Q: What does a mean-field microkinetic model on r2SCAN+rVV10//rev-vdW-DF2 (worse than guessing on published processes) give for Mo5Si3 grown by thermal ALD on Si-terminated Mo5Si3(110) from Mo((CH3)3CN)2(N(CH3)2)2 and SiH2Cl2 in sequence (doses: 10 Pa for 2 s then 100 Pa for 10 s, with 5 s purges) (remark: this model missed its lab check; growth from the precursor alone may be false; the model has no sink for the precursor's carbon, so any that stays limits growth; some by-products' volatility is assumed; saturation is unsure, as dense layers rebuild the surface; no growth of Mo5Si3, with solid Si3N4 favoured; that may be false, as this functional puts deposition too far uphill)?
A: The net growth per cycle (GPC) of Mo at 400 °C is 0.00 atoms/nm² and the net growth per cycle (GPC) of Si at 400 °C is 0.00 atoms/nm².

Q: What does r2SCAN+rVV10 give for interstitial N in zinc-blende InP (space group F-43m) (remark: the spin is unsure; a lower state may be missing)?
A: The unpaired electron count at charge +2 is 1 and the local magnetic moment on the N atom in charge state +2, within its PAW sphere is 0.33 Bohr magnetons.

Q: What does harmonic transition-state theory on RPBE//rev-vdW-DF2 give for the H-transfer step from adsorbed CH3C(O)2CHC(CH3)O to the Rh(100) surface, CH3C(O)2CHC(CH3)O* → CH3C(O)2CHC(CH2)O* + H*?
A: The log10 of the forward rate constant in s⁻¹ at 200 °C is 10.1, the log10 of the forward rate constant in s⁻¹ at 300 °C is 10.5, the log10 of the forward rate constant in s⁻¹ at 400 °C is 10.8 and the base-10 logarithm of the per-site reverse rate constant in s⁻¹ at 300 °C and unit coverages is 6.9.

Q: What does r2SCAN on HSE06 geometries give for the Si_Al–V_Al center in wurtzite aluminium nitride (charge +1, spin 3/2, about C1 symmetry, nucleus: Al with 4 N at 1.87 to 1.92 Å, 5.05 Å from the atom with the most spin) (remark: the ground state is unsure; the isotropic part lacks core polarization)?
A: The isotropic ²⁷Al HFCC is -10.4 MHz and the axial part b of the aluminum-27 hyperfine interaction (A∥ = A_iso + 2b) is 0.32 MHz.